DFT results

fluorinated anatase TiO2(101) surface holding 5.2 bridging and 5.2 terminal F per nm², C atom (bonded to 3 H and C) of intact adsorbed acetic acid, surface coverage 0.86 nm⁻²
functional: HSE06 ΔSCF on r2SCAN+rVV10 geometries
remark: its lab check passed, but had no case like this
BE(C 1s) relative to E_vac of the surface prior to adsorption (single-line experimental calibration): 291.84 eV